{"compound": "free-standing (100) slab of polar orthorhombic (Pca21) ZrO2 with 6 cation layers", "system": "polar axis c, at -3% biaxial strain, bare", "method": "r2SCAN+rVV10", "remark": "not checked against measurements", "mean bond length in cation plane 1 from each surface, averaged over both sides [Å]": 2.038, "mean bond length in cation plane 2 from each surface, averaged over both sides [Å]": 2.107, "mean bond length in cation plane 3 from each surface, averaged over both sides [Å]": 2.121}
{"compound": "SiCl4 adsorbed on GaN(0001), with H on three in four of the top Ga atoms", "system": "coverage 0.95 per nm², intact", "method": "rev-vdW-DF2//r2SCAN+rVV10", "remark": "not checked against measurements; the slab has an unscreened polarization field; at best metastable, as a reacted form is lower in r2SCAN+rVV10; a bond of the surface opens", "adsorption energy, negative when adsorption is favourable [eV]": -0.59}
{"compound": "Ga2O3 with an amorphous structure", "system": "O atom (bonded to 3 Ga; 2.88 Å from the defect) at interstitial H (charge -1; as H on metal; nearest metals Ga at 1.5 Å, Ga at 2.7 Å, Ga at 2.9 Å, Ga at 3.1 Å and Ga at 3.4 Å)", "method": "HSE06 on r2SCAN geometries", "remark": "such values missed their lab check; a learned potential made the glass; usually not the lowest form at this charge", "¹⁷O C_Q [MHz]": 5.29}
{"compound": "diamond cubic Si", "space_group": "Fd-3m", "system": "Gd on Si's site, charge +1, Gd relaxed off the site, no free-carrier scattering, 1e20 defects/cm³", "method": "HSE06 (partly with r2SCAN force constants) + T-matrix and Boltzmann transport", "remark": "the same calculation in r2SCAN missed its lab check on dopants that give free carriers; from a small supercell, whose images affect the defect strongly", "mean phonon-defect scattering rate at 1 THz (mass perturbation only) [ns⁻¹]": 0.70, "mean phonon-defect scattering rate at 1.5 THz (mass perturbation only) [ns⁻¹]": 5.5, "mean phonon-defect scattering rate at 2 THz (mass perturbation only) [ns⁻¹]": 41, "mean phonon-defect scattering rate at 3 THz (mass perturbation only) [ns⁻¹]": 260, "mean phonon-defect scattering rate at 4 THz (mass perturbation only) [ns⁻¹]": 81, "mean phonon-defect scattering rate at 6 THz (mass perturbation only) [ns⁻¹]": 69}
{"compound": "bare Mo(110) surface", "system": "reaction [CH3S]* + MoO2Cl2 → Cl* + [CH3S]MoO2Cl at a full inhibitor layer of methanethiol (bound by MeSH → CH3S* + ½ H2; 7.8 per nm²), less one molecule per cell,, 1.54 nm² cell, gas at 10 Pa", "method": "transition-state theory on optB88-vdW//r2SCAN+rVV10", "remark": "not checked against measurements; no saddle was found; the products lie above the transition state; with estimated vibrations", "log10 of the net rate per site in s⁻¹ at 250 °C, ignoring competing reactions": -6.3, "log10 of the net rate per site in s⁻¹ at 400 °C, ignoring competing reactions": -0.7, "log10 of the net rate per site in s⁻¹ at 550 °C, ignoring competing reactions": 1.6}
{"compound": "gas-phase dissociation Sn(OH)(acac) → Sn(OH) + acac", "system": "acac: acetylacetonato", "method": "ωB97M-V//ωB97X-D3(BJ)", "remark": "not checked against measurements", "bond dissociation energy (BDE) at 0 K [eV]": 3.92}
{"compound": "bond cleavage in gaseous ScH2(NH2)⁻ yielding ScH(NH2)⁻ and a neutral H atom", "method": "ωB97M-V//ωB97X-D3(BJ)", "remark": "not checked against measurements", "energy of dissociation at 0 K [eV]": 3.01}
{"compound": "gaseous MoCp(OH)⁺", "system": "quartet, cation of: (cyclopentadienyl)(hydroxo)molybdenum", "method": "PBE0-D3(BJ)//ωB97X-D3(BJ)", "remark": "the doublet is spin-contaminated, so the true gap may differ much", "ΔE_elec (doublet − quartet) [eV]": 0.49}
{"compound": "dissociative (e,2e) reaction of gas-phase BH3(AsH3) leading to neutral BH2(AsH3) and the H⁺ ion", "method": "r2SCAN-D4//ωB97X-D3(BJ)", "remark": "not checked against measurements", "thermochemical threshold at 0 K [eV]": 17.43}
{"compound": "reaction Ti(N(CH3)2)2Cl2* → Ti(N(CH3)2)Cl2* + N(CH3)2* on Si-terminated C54-TiSi2(111) precovered with 17.6 Si per nm²", "system": "1.36 nm² cell", "method": "RPBE//rev-vdW-DF2", "remark": "this method puts whole depositions too far uphill; the surface itself rearranges; the layer rearranges into a lower form than its reference; the layer has a lower arrangement that the search missed; the search may have missed a lower arrangement of the layer", "reaction energy with each species adsorbed separately [eV]": -0.82}
{"compound": "amorphous HfO2 with 6.7 F per nm²", "system": "O atom (in C2H3O2; bonded to C, and to Hf of the surface; one of 2 alike) of reacted acetic acid (split into C2H3O2 (on Hf) and H (on O)), coverage 0.84 per nm²", "method": "HSE06 ΔSCF on r2SCAN+rVV10 geometries", "remark": "not checked against measurements; one small patch, and a learned potential made the glass; the surface is metastable, as it has a lower form; other products may be lower", "O 1s CLS vs. C-bonded O in gas-phase AcOH [eV]": -0.33}
{"compound": "gaseous CdBr", "system": "name: cadmium monobromide", "method": "ωB97M-V without VV10//ωB97X-D3(BJ)", "remark": "not checked against measurements", "mean static electronic polarisability [Å3]": 9.93}